theta-Al₂O₃, hydrogen interstitial (Hᵢ), charge +1, Cs symmetry, local vibrational mode: the highest of 2, mainly a stretch of O-H by DFT-r2SCAN => anharmonic fundamental wavenumber (along this mode alone) 3411 cm-1, anharmonic first-overtone wavenumber 6635 cm-1, anharmonic fundamental wavenumber (with D in place of H) 2516 cm-1, anharmonic H/D wavenumber ratio 1.356, anharmonic change of the wavenumber (from the harmonic one) -5.0 %
ferroelectric orthorhombic HfO₂, hydrogen–carbon defect pair (Hᵢ–C_O), charge +1, at a 3-fold site of O, C1 symmetry, local vibrational mode: the highest of 4, mainly a stretch of C-H by DFT-r2SCAN => anharmonic fundamental wavenumber (along this mode alone) 2935 cm-1, anharmonic first-overtone wavenumber 5751 cm-1, anharmonic fundamental wavenumber (with D in place of H) 2173 cm-1, anharmonic H/D wavenumber ratio 1.351, anharmonic change of the wavenumber (from the harmonic one) -3.9 %
CuAu-type In₀.₅Ga₀.₅As, hydrogen–tin defect pair (Hᵢ–Sn_In), In and Ga in alternate (001) planes (the real alloy is mostly random), charge 0, Cs symmetry, local vibrational mode: the highest of 3, mainly a stretch of Sn-H by DFT-r2SCAN (remark: the neighbours' giving way would lower it by roughly 2%) => anharmonic fundamental wavenumber (along this mode alone) 1389 cm-1, anharmonic first-overtone wavenumber 2733 cm-1, anharmonic fundamental wavenumber (with D in place of H) 995 cm-1, anharmonic H/D wavenumber ratio 1.396, anharmonic change of the wavenumber (from the harmonic one) -3.2 %
ordered Hf₀.₅Zr₀.₅O₂ (Pc, no. 7), hydrogen–titanium defect pair (Hᵢ–Ti_Hf), polar orthorhombic phase, Hf and Zr in alternate (001) planes, charge 0, C1 symmetry, local vibrational mode: the highest of 3, mainly a stretch of O-H by DFT-r2SCAN => anharmonic fundamental wavenumber (along this mode alone) 3443 cm-1, anharmonic first-overtone wavenumber 6706 cm-1, anharmonic fundamental wavenumber (with D in place of H) 2539 cm-1, anharmonic H/D wavenumber ratio 1.356, anharmonic change of the wavenumber (from the harmonic one) -4.8 %